Computed values

- interstitial O near the interface of ZrO2/SiO2 on Si(001), 0.9 Å into the amorphous SiO2 from interface 1, the upper (001) face of Si against SiO2, bonded to 2 Si at charge +1, bonded to 2 Si at charge -2: HISS (remark: one site in one model; its rebonding leaves an atom further out short of a bond; the defect moves or rebonds away from this site; not converged with the cell's size; the same calculation in HSE06 missed its lab check) effective Hubbard correlation energy U of the defect at charge 0 0.63 eV
- oxygen vacancy near the interface of germanium (111) with GeO2, d = 4.7 Å from interface 1 into a-GeO2, local coordination 2 × Ge: HSE (remark: one site in one model; this method missed its lab check) effective Hubbard correlation energy U of the defect at charge +1 -1.48 eV
- Si vacancy near the interface in a HfO2/SiO2/Si(110) stack, 0.6 Å into the Si from interface 4, the lower (110) face of Si against SiO2, at a site bonded to 1 O + 3 Si: r²SCAN (remark: one site in one model; the defect moves or rebonds away from this site; includes a wider rearrangement of the stack; not converged with the cell's size; the same calculation in HSE06 missed its lab check) effective Hubbard correlation energy U of the defect at charge +1 -0.56 eV, effective Hubbard correlation energy U of the defect at charge 0 1.92 eV, effective Hubbard correlation energy U of the defect at charge -1 -0.49 eV
- N substituting for O near the SiO2/Al0.25Ga0.75N interfaces on both polar faces, 2.5 Å deep in a-SiO2 on N-face Al0.25Ga0.75N (000-1), interface 2, 2 Si neighbours: HSE (remark: one site in one model; includes a wider rearrangement of the stack; not converged with the cell's size; this method missed its lab check) effective Hubbard correlation energy U of the defect at charge +2 0.46 eV, effective Hubbard correlation energy U of the defect at charge +1 0.47 eV
- N on O's site near the interface of SiO2 on the polar faces of GaN, 1.2 Å into the amorphous SiO2 from interface 2, the N face, (000-1), of GaN against SiO2, at a site bonded to 2 Si: HISS (remark: one site in one model; includes a wider rearrangement of the stack; not converged with the cell's size; the same calculation in HSE06 missed its lab check) effective Hubbard correlation energy U of the defect at charge +2 1.27 eV, effective Hubbard correlation energy U of the defect at charge +1 2.16 eV, effective Hubbard correlation energy U of the defect at charge 0 -0.77 eV
- O_i defect in amorphous In-Ga-Zn oxide, cation ratio In:Ga:Zn = 5:1:6, at a site where it rests at charge 0 as a peroxide ion, with O bonded to Ga at 1.88 Å, In at 2.37 Å, and O bonded to Zn at 2.01 Å, Zn at 2.12 Å, In at 2.36 Å: DD-PBE0 (remark: a learned potential made the glass; not checked against measurements, and a related check on crystals missed; a single hole may be bound too weakly; one site in one model; includes a lasting rearrangement of the glass) effective correlation energy U_eff 0.13 eV
- near-interfacial arsenic vacancy in the Al2O3/In0.5Ga0.5As(110) system, at 7.1 Å into In0.5Ga0.5As off interface 1, the In0.5Ga0.5As (110) upper face bordering Al2O3, with bonds to 2 Ga and 2 In: HSE (remark: one site in one model; this method missed its lab check) effective Hubbard correlation energy U of the defect at charge 0 -0.29 eV
- interstitial O in amorphous InGaZnO4 (cooled at 3 K/ps), at a site where it rests at charge 0 as a peroxide ion, with O bonded to Ga at 2.01 Å, In at 2.19 Å, In at 2.30 Å, and O bonded to Zn at 1.96 Å, In at 2.42 Å: HSE06 (relaxed in HSE06) (remark: a learned potential made the glass; not checked against measurements, and a related check on crystals missed; one site in one model) effective correlation energy U_eff -0.41 eV
- Al replacing Ga near the interface of an amorphous Al2O3 layer on amorphous InGaZnO4, d = 2.2 Å from interface 1 into a-InGaZnO4, local coordination 5 × O: HISS (remark: one site in one model; includes a wider rearrangement of the stack; involves a charge at which the stack's own anions bond to each other; the same calculation in HSE06 missed its lab check) effective Hubbard correlation energy U of the defect at charge +1 -1.03 eV
- Ga substituting for Si near the Si3N4/Al0.25Ga0.75N interfaces on both polar faces, 2.8 Å into the amorphous Si3N4 from interface 2, the N face, (000-1), of Al0.25Ga0.75N against Si3N4, at a site bonded to 4 N: TASK (remark: one site in one model; not converged with the cell's size; the same calculation in HSE06 missed its lab check) effective Hubbard correlation energy U of the defect at charge -1 3.73 eV, effective Hubbard correlation energy U of the defect at charge -2 -0.79 eV
- interstitial O2 in amorphous In-Ga-O (In:Ga = 1:5), next to a void, where at charge 0 it settles as molecular O2 in the triplet state, both O atoms lacking bonds to metal cations: r²SCAN (remark: a learned potential made the glass; not checked against measurements, and a related check on crystals missed; one site in one model) effective correlation energy U_eff -0.57 eV
- interstitial H near the interface of orthorhombic Hf0.5Zr0.5O2(100) on amorphous Al2O3, 6.5 Å into the orthorhombic Hf0.5Zr0.5O2 from interface 1, bonded to 1 O at charge +1, bonded to 1 Hf + 1 Zr at charge -1: HSE (remark: one site in one model; the H stays a proton, with its electrons on the stack's own atoms; its depth differs with its charge; this method missed its lab check) effective Hubbard correlation energy U of the defect at charge 0 -2.66 eV